Relaxed structures from a DFT study of O on As's site next to a vacancy of Ga in GaAs (F-43m)

They can include metastable forms, forms that only their symmetry keeps from distorting, and reference structures, such as a clean host or a free molecule. Many lattices were held, and may come from another functional. Learned potentials proposed many of the starting structures, and made any amorphous part.

A supercell with the defect (31 As, 31 Ga and 1 O atoms, charge -2), relaxed in r2SCAN:
63
Lattice="0 0 -11.3358 11.3362 0 0 0 -11.3362 0" pbc="T T T"
Ga 2.759 -8.562 -11.251
Ga 8.563 -2.759 -11.252
As 1.238 -10.029 -10.08
As 10.029 -1.237 -10.081
As 1.376 -4.138 -10.008
As 4.138 -1.376 -10.008
As 7.084 -9.916 -9.904
As 4.237 -7.083 -9.933
As 9.915 -7.085 -9.904
As 7.084 -4.237 -9.933
Ga 2.726 -11.224 -8.585
Ga 0.062 -8.545 -8.551
Ga 2.809 -5.618 -8.565
Ga 5.619 -2.808 -8.565
Ga 11.224 -2.725 -8.585
Ga 8.545 -0.063 -8.551
Ga 5.651 -8.5 -8.498
Ga 8.5 -5.65 -8.498
As 4.229 -9.937 -7.088
As 9.908 -9.908 -7.099
As 1.412 -7.068 -7.082
As 7.089 -7.089 -7.08
As 4.245 -4.244 -7.114
As 9.937 -4.228 -7.089
As 1.394 -1.393 -7.124
As 7.068 -1.412 -7.082
Ga 5.655 -11.32 -5.651
Ga 11.323 -11.322 -5.669
Ga 5.667 -5.667 -5.678
Ga 11.32 -5.655 -5.651
Ga 2.818 -2.818 -5.717
Ga 2.817 -8.546 -5.633
Ga 8.506 -8.505 -5.647
Ga 8.546 -2.817 -5.633
As 1.39 -9.992 -4.155
As 7.105 -9.948 -4.218
As 4.259 -7.112 -4.248
As 9.949 -7.105 -4.218
As 7.111 -4.26 -4.248
As 1.452 -4.239 -4.245
As 4.238 -1.451 -4.245
As 9.993 -1.391 -4.155
Ga 5.641 -8.557 -2.814
Ga 2.833 -5.7 -2.837
Ga 8.556 -5.641 -2.814
Ga 5.699 -2.833 -2.837
Ga 8.588 -11.248 -2.72
Ga 11.248 -8.587 -2.72
Ga 0.263 -2.709 -2.715
Ga 2.708 -0.261 -2.716
O 1.753 -1.752 -1.752
As 4.246 -4.246 -1.451
As 4.155 -10.001 -1.392
As 1.417 -7.11 -1.41
As 7.1 -7.1 -1.4
As 10.001 -4.156 -1.392
As 7.11 -1.417 -1.411
As 10.088 -10.088 -1.193
Ga 2.71 -2.711 -0.268
Ga 5.674 -11.333 -0.001
Ga 8.569 -8.57 -0.037
Ga 5.665 -5.665 0.001
Ga 11.333 -5.674 0

A supercell with the defect (31 As, 31 Ga and 1 O atoms, charge -2), relaxed in HSE06:
63
Lattice="0 0 -11.3358 11.3362 0 0 0 -11.3362 0" pbc="T T T"
Ga 2.753 -8.564 -11.249
Ga 8.564 -2.753 -11.25
As 1.226 -10.035 -10.086
As 10.035 -1.225 -10.087
As 1.378 -4.137 -10.009
As 4.137 -1.378 -10.009
As 7.083 -9.915 -9.904
As 4.235 -7.084 -9.934
As 9.914 -7.084 -9.905
As 7.084 -4.235 -9.935
Ga 2.724 -11.223 -8.588
Ga 0.06 -8.547 -8.552
Ga 2.808 -5.62 -8.564
Ga 5.62 -2.808 -8.564
Ga 11.224 -2.723 -8.589
Ga 8.547 -0.06 -8.551
Ga 5.65 -8.5 -8.498
Ga 8.5 -5.65 -8.499
As 4.228 -9.938 -7.09
As 9.908 -9.908 -7.095
As 1.413 -7.072 -7.083
As 7.088 -7.088 -7.082
As 4.246 -4.246 -7.114
As 9.938 -4.228 -7.091
As 1.395 -1.395 -7.125
As 7.072 -1.413 -7.083
Ga 5.657 -11.322 -5.653
Ga 11.326 -11.325 -5.67
Ga 5.668 -5.668 -5.676
Ga 11.323 -5.657 -5.653
Ga 2.82 -2.82 -5.716
Ga 2.817 -8.549 -5.632
Ga 8.504 -8.504 -5.647
Ga 8.55 -2.817 -5.632
As 1.391 -9.994 -4.153
As 7.104 -9.948 -4.218
As 4.259 -7.112 -4.249
As 9.948 -7.105 -4.218
As 7.113 -4.259 -4.249
As 1.451 -4.239 -4.245
As 4.239 -1.451 -4.245
As 9.995 -1.391 -4.153
Ga 5.64 -8.557 -2.813
Ga 2.833 -5.702 -2.836
Ga 8.558 -5.64 -2.813
Ga 5.701 -2.834 -2.837
Ga 8.591 -11.245 -2.718
Ga 11.245 -8.591 -2.717
Ga 0.264 -2.707 -2.713
Ga 2.707 -0.263 -2.713
O 1.753 -1.753 -1.754
As 4.245 -4.245 -1.451
As 4.152 -10 -1.392
As 1.414 -7.11 -1.411
As 7.099 -7.099 -1.402
As 10 -4.152 -1.392
As 7.11 -1.415 -1.412
As 10.093 -10.094 -1.183
Ga 2.708 -2.707 -0.27
Ga 5.672 -11.334 -0.001
Ga 8.568 -8.569 -0.039
Ga 5.665 -5.665 0
Ga 11.333 -5.672 0

A supercell with the defect (31 As, 31 Ga and 1 O atoms, charge -2), relaxed in PBEsol:
63
Lattice="0 0 -11.3358 11.3362 0 0 0 -11.3362 0" pbc="T T T"
Ga 2.752 -8.566 -11.248
Ga 8.566 -2.751 -11.249
As 1.197 -10.039 -10.111
As 10.04 -1.196 -10.112
As 1.371 -4.129 -10.012
As 4.129 -1.372 -10.012
As 7.081 -9.915 -9.902
As 4.233 -7.084 -9.934
As 9.914 -7.082 -9.903
As 7.085 -4.232 -9.934
Ga 2.71 -11.214 -8.599
Ga 0.058 -8.546 -8.551
Ga 2.804 -5.615 -8.568
Ga 5.615 -2.804 -8.568
Ga 11.214 -2.71 -8.599
Ga 8.546 -0.058 -8.551
Ga 5.647 -8.499 -8.496
Ga 8.499 -5.647 -8.497
As 4.222 -9.941 -7.094
As 9.905 -9.905 -7.097
As 1.411 -7.07 -7.085
As 7.089 -7.089 -7.081
As 4.244 -4.244 -7.116
As 9.941 -4.222 -7.095
As 1.39 -1.39 -7.132
As 7.07 -1.411 -7.085
Ga 5.659 -11.318 -5.651
Ga 11.324 -11.323 -5.67
Ga 5.667 -5.667 -5.679
Ga 11.318 -5.658 -5.651
Ga 2.817 -2.816 -5.721
Ga 2.817 -8.548 -5.632
Ga 8.503 -8.502 -5.641
Ga 8.549 -2.817 -5.631
As 1.389 -9.991 -4.152
As 7.113 -9.952 -4.208
As 4.263 -7.115 -4.249
As 9.953 -7.113 -4.208
As 7.115 -4.263 -4.248
As 1.454 -4.242 -4.248
As 4.242 -1.453 -4.248
As 9.993 -1.39 -4.152
Ga 5.641 -8.559 -2.81
Ga 2.835 -5.704 -2.839
Ga 8.56 -5.641 -2.81
Ga 5.703 -2.836 -2.838
Ga 8.603 -11.245 -2.704
Ga 11.245 -8.603 -2.703
Ga 0.268 -2.709 -2.715
Ga 2.709 -0.267 -2.716
O 1.749 -1.748 -1.75
As 4.25 -4.251 -1.452
As 4.15 -10.001 -1.389
As 1.416 -7.113 -1.413
As 7.108 -7.108 -1.397
As 10.001 -4.15 -1.389
As 7.112 -1.417 -1.413
As 10.121 -10.123 -1.139
Ga 2.71 -2.71 -0.276
Ga 8.576 -8.577 -0.03
Ga -0.001 -5.674 -0.002
Ga 5.67 -5.67 0.001
Ga 5.673 0.001 -0.002

A supercell with the defect (31 As, 31 Ga and 1 O atoms, charge -2), relaxed in RPBE:
63
Lattice="0 0 -11.3358 11.3362 0 0 0 -11.3362 0" pbc="T T T"
Ga 2.743 -8.571 -11.242
Ga 8.571 -2.743 -11.243
As 1.179 -10.072 -10.14
As 10.073 -1.178 -10.142
As 1.37 -4.131 -10.005
As 4.13 -1.37 -10.005
As 7.086 -9.917 -9.903
As 4.231 -7.086 -9.934
As 9.915 -7.087 -9.903
As 7.087 -4.23 -9.933
Ga 2.704 -11.208 -8.602
Ga 0.068 -8.56 -8.565
Ga 2.803 -5.613 -8.568
Ga 5.614 -2.802 -8.568
Ga 11.209 -2.702 -8.603
Ga 8.562 -0.067 -8.566
Ga 5.65 -8.499 -8.497
Ga 8.499 -5.65 -8.498
As 4.22 -9.939 -7.097
As 9.905 -9.905 -7.102
As 1.413 -7.076 -7.092
As 7.09 -7.09 -7.079
As 4.244 -4.244 -7.113
As 9.939 -4.219 -7.099
As 1.392 -1.392 -7.132
As 7.077 -1.413 -7.093
Ga 5.661 -11.319 -5.655
Ga 11.323 -11.323 -5.674
Ga 5.666 -5.666 -5.678
Ga 11.32 -5.66 -5.655
Ga 2.815 -2.815 -5.717
Ga 2.816 -8.545 -5.631
Ga 8.504 -8.504 -5.641
Ga 8.546 -2.815 -5.631
As 1.387 -9.985 -4.154
As 7.116 -9.954 -4.206
As 4.264 -7.112 -4.247
As 9.955 -7.115 -4.206
As 7.112 -4.263 -4.247
As 1.445 -4.236 -4.243
As 4.236 -1.444 -4.243
As 9.986 -1.387 -4.155
Ga 5.642 -8.558 -2.808
Ga 2.833 -5.699 -2.837
Ga 8.559 -5.642 -2.808
Ga 5.697 -2.834 -2.838
Ga 8.609 -11.241 -2.695
Ga 11.24 -8.61 -2.694
Ga 0.245 -2.701 -2.71
Ga 2.702 -0.244 -2.71
O 1.713 -1.712 -1.716
As 4.151 -9.993 -1.388
As 1.417 -7.113 -1.413
As 7.116 -7.115 -1.396
As 4.243 -4.244 -1.444
As 9.994 -4.151 -1.388
As 7.112 -1.418 -1.414
As 10.156 -10.158 -1.119
Ga 2.701 -2.701 -0.255
Ga 8.594 -8.595 -0.039
Ga 5.672 -5.671 -0.003
Ga 11.334 -5.676 -0.002
Ga 5.676 0.001 -0.003
